According to r2SCAN ΔSCF on r2SCAN+rVV10 geometries, a surface Hf atom (bonded to 6 O and N, and to F of the adsorbate; 1.4 Å below the adsorbate-free surface's top heavy atom) beside reacted XeF2 (split into Xe (with no bond to the surface) and 2 × F (on Hf)) on aminated (001)-oriented monoclinic HfO2 with surface densities of 3.8 nm⁻² for bridging NH2 and 3.8 nm⁻² for bridging OH (coverage 0.95 × 10¹⁴ cm⁻²) (remark: its lab check passed, but had no case like this; the surface is metastable, as it has a lower form; other products may be lower; less sure for a transition metal in a compound) has a Hf 4f7/2 chemical shift referenced to the substrate's own Hf 4f7/2 line of 0.22 eV, a Hf 4f7/2 core-level shift excluding final-state screening, relative to the same line of the substrate of 0.07 eV and a relaxation contribution to the Hf 4f7/2 chemical shift with respect to the substrate peak of 0.15 eV.